ZnYCsTe₃ in Cmcm by r²SCAN+rVV10 -> calculated largest E_g near the Fermi energy 1.736 eV, calculated HOMO-LUMO gap 1.736 eV
GeSi5N8 in I-4 by TM -> calculated largest E_g near the Fermi energy 3.797 eV, calculated HOMO-LUMO gap 3.797 eV
ZnCd₃Mg₂S₆ in P3m1, Cu(Cd) (site 1 of 3), 1 in 12 by GGA-PBEsol (remark: doubtful: the moment doesn't fit the electron count, so bands are partly filled on this k-mesh) -> net spin magnetization integrated over the cell 0.555 μB, maximum local spin moment 0.213 μB
Ga₅NP₃As(112̄0) in R3m, 5.6 Å film by r²SCAN -> average distance from each atom to its closest neighbor 2.213 Å, vertical distance between the film's topmost and bottommost nuclei 4.533 Å, minimum interatomic distance 1.863 Å
SrRuP in P4/nmm, (100) surface, 10.0 Å film by r²SCAN -> work function φ 3.3 eV
TaS₂H in R3m by HSE06+D3 -> calculated band gap 2.8 eV
ZrMgK₂Se₄ in P2/m by LDA (remark: doubtful: it includes the strain energy of another functional's geometry) -> formation energy from the elements -1.4 eV atom⁻¹
Pt₂Nb in Immm, Sb(Pt), 1 in 18 by r²SCAN -> cell length a 2.819 Å, b-axis length 4.010 Å, unit cell dimension c 8.526 Å, avg. dopant–NN distance (12 neighbors) 2.885 Å, relative change in volume per atom 1.540 %
Rh₄MgGe₆(001) in I4̄2m, 4.5 Å film by r²SCAN -> average distance from each atom to its closest neighbor 2.457 Å, vertical distance between the film's topmost and bottommost nuclei 3.690 Å, minimum interatomic distance 2.400 Å
Ga₄InP₂Sb₃ in Cm, Sn(Sb) (next to 2 Ga and 2 In), 1 in 9 by HISS -> mean density of states in a window of roughly ±0.4 eV centred on E_F 0.050 states/eV per atom
Ag2SeO4 in Fddd, (001) surface, 12.5 Å film by HSE -> ionization potential (IP) 7.5 eV
IrLaSiN in P4/nmm, C(N), 1 in 8 by HSE12s+SOC -> mean density of states in a window of roughly ±0.4 eV centred on E_F 0.248 states/eV per atom
Ru₃Cr(001) in Pmmn, 13.8 Å film by HSE (remark: doubtful: it includes the strain energy of another functional's geometry) -> surface energy σ 2.7 J/m2
Pd₃MgO₆ in Cmmm, Au(Pd) (6-fold site), 1 in 12 by HSE (remark: doubtful: it includes the strain energy of another functional's geometry) -> substitution energy 2.5 eV
Rh₃BaGe₂ in Imma, Ga(Ge), 1 in 12 by HSE -> substitution energy 0.3 eV
Ga₂CuPd₃ in P4/mmm by MACE-MPA-0 (machine-learned potential) -> min. optical phonon freq. at Γ (imag. as negative) 59.36 1/cm
Ir₄ZrMg₃ in Im3̄m, neutral V(Mg), 32-atom cell by GGA-PBEsol (remark: doubtful: the average over energy may be far from the value at the Fermi level itself, and can even change the other way) -> mean density of states in a window of roughly ±0.4 eV centred on E_F 0.515 states/eV per atom
InHf₄C₂Sb in P6̄m2 by HLE17 -> mean density of states in a window of roughly ±0.2 eV centred on E_F 0.388 states/eV per atom
K2PtCl6-type potassium hexachlorotitanate(111), 5.6 Å film by HISS -> ionization potential (IP) 8.4 eV
TiZr₃N₄ in Cmmm, neutral V(Zr) (site 1 of 2), 32-atom cell, from the pure elements by GGA-PBEsol -> defect formation enthalpy ΔH_f 2.9 eV
Zr3NbCu2 in P4/mmm, (101) surface, 9.3 Å film by GGA-PBEsol -> work function φ 3.8 eV
Ge₃SeTe₂ in P3m1, S(Se), 1 in 4 by r²SCAN -> calculated largest E_g near the Fermi energy 0.538 eV, calculated HOMO-LUMO gap 0.538 eV
β-cristobalite SiO2 in I-42d, Bi substituting for Si, 12.5% Bi by r²SCAN -> calculated largest E_g near the Fermi energy 4.004 eV, calculated HOMO-LUMO gap 0.746 eV [lab value: undoped SiO2 (phase not stated): band gap = 8.6 eV (bulk)]
Co2PtPd in P4/nmm, (100) surface, 8.0 Å film by GGA-PBEsol -> work function φ 5.2 eV
Hg₃BeS₄ in P4̄3m by revTPSS -> calculated band gap 0.5 eV
TlSe-type GaInSe₂ in I4/mcm, Sn(Ga), 1 in 8 by r²SCAN+SOC (remark: doubtful: it includes the strain energy of another functional's geometry) -> substitution energy 1.3 eV
MAX-phase GaTi₂N, Nb(Ti), 1 in 16 by PBEsol+DMFT -> largest long-lived d-shell local moment in the paramagnetic state 0.103 μB, largest instantaneous d-shell moment m_inst 1.694 μB
Zr₂Hf₃Se₆Te₄ in P3m1, neutral Se(Te) (site 1 of 4), 45-atom cell, from the pure elements by LDA (remark: doubtful: it includes the strain energy of another functional's geometry) -> defect formation enthalpy ΔH_f -0.7 eV
OsLaRa₂O₆ in Fm3̄m, neutral Cuᵢ, 30-atom cell, from the pure elements by r²SCAN+D3(BJ) (remark: not the ground state; doubtful: it includes the strain energy of another functional's geometry) -> defect formation enthalpy ΔH_f 3.9 eV
BiTa₂K₃O₉ in P3̄m1, Zr(Ta), 1 in 4 by LAK -> maximum local spin moment 0.094 μB
Pd₂Nb₃(101) in I4/mmm, 11.0 Å film by HISS -> calculated band gap 0.0 eV
Pb₆S₅(110) in C2/m, 17.6 Å film by GGA-PBEsol -> mean density of states in a window of roughly ±0.2 eV centred on E_F 0.273 states/eV per atom